Calculated properties

S replacing O in monoclinic HfO₂ (O site with 3 Hf ligands, mean bond length 2.08 Å, net spin moment 0 μB when the charge is +2 and 1 μB when it is +1) was studied in HISS (remark: it has rearranged away from the named sites; a lower electronic state was found; one charge is never the lowest (negative U); the carrier changes its orbital on the way; the host also self-traps holes; such barriers missed their lab check, and real ones can be far lower), where its classical barrier for hole capture at charge state +1 (configuration-coordinate diagram) equals 0.03 eV and its Marcus activation energy for hole capture by the defect in charge state +1 equals 0.03 eV.

Within DD-r2SCAN, Pd on Si's site in 4H-SiC (P63mc) (on the hexagonal site of Si, net spin 1 μB at charge +1 and 2 μB at charge 0) (remark: from an extrapolated curve; such barriers missed their lab check, and real ones can be far lower) is found to have a classical barrier for hole capture at charge state 0 (configuration-coordinate diagram) of 0.61 eV.

O replacing N in β-Si₃N₄ (P6₃/m, no. 176) (N site with 3 Si ligands, mean bond length 1.73 Å, net spin moment 0 μB when the charge is +1 and 1 μB when it is 0) was studied in r²SCAN (remark: one charge is never the lowest (negative U); one vibration describes it poorly; from an extrapolated curve; such barriers missed their lab check, and real ones can be far lower), where its classical electron capture barrier at charge +1 from the configuration coordinate diagram equals 0.45 eV, its Marcus barrier for electron capture in charge state +1 equals 0.14 eV and its Marcus activation energy for hole capture by the defect in charge state 0 equals 0.04 eV.

Within HISS, the In–vacancy pair in diamond cubic Si (μ_tot(q = +1) = 0 μB, μ_tot(q = 0) = 1 μB) (remark: it has rearranged away from the named sites; such barriers missed their lab check, and real ones can be far lower) is found to have a classical barrier for hole capture at charge state 0 (configuration-coordinate diagram) of 1.10 eV and a Marcus activation energy for hole capture by the defect in charge state 0 of 1.03 eV.